DFT results

crystal	symmetry	functional	formation energy [eV per atom]
CoNiSi	P63/mmc	DFT (r2SCAN)	-0.4